Formula  System  Functional  Remark  Result
substitutional N at the O site in amorphous InGaZnO₄ quenched at 270 K/ps  mean over sites  DFT-r2SCAN  a learned potential made the glass; not checked against measurements, and a related check on crystals missed; a single hole may be bound too weakly  defect correlation energy U_eff 0.16 eV
a-SiO₂ slab with 4.1 surface OH per nm²  MoCl5 adsorbed, 1.45 nm² cell  transition-state theory on r2SCAN+rVV10  not checked against measurements; one patch of a glass that a learned potential made; the slab has a lower form  Ea(molecular desorption, 250 °C) in the Arrhenius rate law 0.99 eV; log10 of the pre-exponential factor for molecular desorption in s⁻¹ at 250 °C 17.9; log10 of the rate constant for non-dissociative desorption in s⁻¹ at 150 °C 6.1; log10 of the rate constant for non-dissociative desorption in s⁻¹ at 250 °C 8.3; log10 of the rate constant for non-dissociative desorption in s⁻¹ at 350 °C 9.9; log10 of the rate constant for non-dissociative desorption in s⁻¹ at 450 °C 10.9
unsupported 6-cation-layer HfO₂ (110) slab cleaved from the tetragonal P42/nmc phase  indexed on a 3.6 × 3.6 × 5.2 Å cell, with 1 H2O taken up on each face per 26 Å² cell  one-shot HSE06 on r2SCAN+rVV10 orbitals and geometries  not checked against measurements; it may have no barrier to the lower form; only metastable  relative energy ΔE taking the bulk m-phase (P21/c) and isolated H₂O at 0 K as zero 362.9 meV per cation